First-principles data

## Br2ClRh in No. 12
r2SCAN+D3(BJ) results
hole conductivity effective mass (directional harmonic mean): 2.300 m₀
maximum zone-centre vibrational frequency of the computational cell: 302.3 1/cm

## In3Ga3Sb2AsP3 in Cm
r2SCAN results
hole conductivity effective mass (directional harmonic mean): 0.123 m₀
maximum zone-centre vibrational frequency of the computational cell: 338.3 1/cm
mixing energy relative to In3Ga3Sb2P4 and In3Ga3Sb2As4 in the Cm structure: 0.851 meV atom⁻¹

## As2Li2MgZn in No. 115
BEEF-vdW results
hole conductivity effective mass (directional harmonic mean): 0.195 m₀

## CdF6ScTl in No. 149
r2SCAN+SOC results
hole conductivity effective mass (directional harmonic mean): 1.769 m₀

## Be4TeS3 in Pm
LDA results
hole conductivity effective mass (directional harmonic mean): 0.370 m₀

## SSr4Te3 in No. 221
vdW-DF3-opt1 results
hole conductivity effective mass (directional harmonic mean): 0.358 m₀
G_VRH: 25.08 GPa
Hill-averaged Young's modulus: 62.24 GPa
maximum zone-centre vibrational frequency of the computational cell: 149.5 1/cm
mixing energy relative to SrS and SrTe in the Fm-3m structure: 68.17 meV atom⁻¹
Poisson's ratio (Voigt–Reuss–Hill average): 0.241

## Ba2H2Se in No. 139
r2SCAN results
remark: doubtful
hole conductivity effective mass (directional harmonic mean): 2.424 m₀

## K4Na2AsP in P-6m2
LDA results
hole conductivity effective mass (directional harmonic mean): 0.815 m₀

## GaIn3SSe3 in No. 8
r2SCAN-L results
hole conductivity effective mass (directional harmonic mean): 0.283 m₀

## ZnInGaSe3Te in P1
PBEsol results
hole conductivity effective mass (directional harmonic mean): 0.231 m₀
G_VRH: 19.93 GPa
Hill-averaged Young's modulus: 50.35 GPa
Poisson's ratio (Voigt–Reuss–Hill average): 0.263
isotropic aggregate V_P: 3.378 km/s
shear sound speed (polycrystalline): 1.915 km/s

## Cd2HgMgSSe3 in No. 6
HISS results
hole conductivity effective mass (directional harmonic mean): 0.351 m₀
mixing energy relative to Cd3MgSSe3 and Hg3MgSSe3 in the Pm structure: 2.522 meV atom⁻¹

## Al2GaLuN4 in No. 25
PBEsol results
hole conductivity effective mass (directional harmonic mean): 1.706 m₀
G_VRH: 71.23 GPa
Hill-averaged Young's modulus: 187.8 GPa
Poisson's ratio (Voigt–Reuss–Hill average): 0.318
isotropic aggregate V_P: 6.604 km/s

## Cd4S3Te in Pmn21
PBEsol results
hole conductivity effective mass (directional harmonic mean): 0.271 m₀
G_VRH: 16.05 GPa
Hill-averaged Young's modulus: 43.88 GPa
maximum zone-centre vibrational frequency of the computational cell: 284.0 1/cm
Poisson's ratio (Voigt–Reuss–Hill average): 0.367
isotropic aggregate V_P: 3.829 km/s

## CsLiCdS2 in I-4m2
MN15-L results
hole conductivity effective mass (directional harmonic mean): 1.039 m₀

## AlHfLiPt in No. 216
LDA results
hole conductivity effective mass (directional harmonic mean): 0.814 m₀

## Ca2MgS3 in No. 164
vdW-DF3-opt2 results
hole conductivity effective mass (directional harmonic mean): 0.517 m₀
G_VRH: 42.97 GPa
Hill-averaged Young's modulus: 105.9 GPa
single-crystal elastic constant C11: 118.9 GPa
single-crystal elastic constant C12: 37.87 GPa

## MgCdHgSe3 in Cm
HLE16 results
hole conductivity effective mass (directional harmonic mean): 0.482 m₀

## CuK4O2RbS in No. 123
r2SCAN results
remark: doubtful
hole conductivity effective mass (directional harmonic mean): 3.634 m₀

## Hg3PbS4 in P-43m
TPSS results
hole conductivity effective mass (directional harmonic mean): 1.454 m₀

## InSbTe6Y2 in No. 8
r2SCAN results
hole conductivity effective mass (directional harmonic mean): 0.387 m₀

## Ga2Al5InN8 in Pm
PBEsol results
hole conductivity effective mass (directional harmonic mean): 0.691 m₀
G_VRH: 104.1 GPa
Hill-averaged Young's modulus: 263.7 GPa
maximum zone-centre vibrational frequency of the computational cell: 736.8 1/cm
mixing energy relative to GaAl3N4 and GaIn3N4 in the Pmn21 structure: 21.23 meV atom⁻¹
Poisson's ratio (Voigt–Reuss–Hill average): 0.267

## Cu2Se4SiSr in No. 121
BEEF-vdW results
hole conductivity effective mass (directional harmonic mean): 0.627 m₀

## Cl4F2KRbSi in No. 8
PBEsol results
remark: doubtful
hole conductivity effective mass (directional harmonic mean): 1.494 m₀

## CdIn2O6Sn in No. 148
LDA results
remark: doubtful
hole conductivity effective mass (directional harmonic mean): 1.435 m₀

## BaCaLi2P2 in No. 164
WC results
hole conductivity effective mass (directional harmonic mean): 0.227 m₀

## Rb2SrSnPbSe4 in Cm
LDA results
remark: doubtful
hole conductivity effective mass (directional harmonic mean): 0.744 m₀

## Au2BaHfSSe3 in No. 1
PBEsol results
hole conductivity effective mass (directional harmonic mean): 0.500 m₀
G_VRH: 8.12 GPa
Hill-averaged Young's modulus: 22.43 GPa
Poisson's ratio (Voigt–Reuss–Hill average): 0.381
isotropic aggregate V_P: 2.358 km/s

## SrCuO6I in P312
optB88-vdW+U results
remark: doubtful
hole conductivity effective mass (directional harmonic mean): 4.939 m₀

## CdHgZnSe3 in Cc
TASK results
hole conductivity effective mass (directional harmonic mean): 0.275 m₀

## CsSrInI6 in P312
PBEsol results
remark: doubtful
hole conductivity effective mass (directional harmonic mean): 4.207 m₀

## ScInN2 in P3m1
rSCAN results
remark: doubtful
hole conductivity effective mass (directional harmonic mean): 0.576 m₀

## GaGeKSe4 in No. 82
PBEsol results
remark: doubtful
hole conductivity effective mass (directional harmonic mean): 1.624 m₀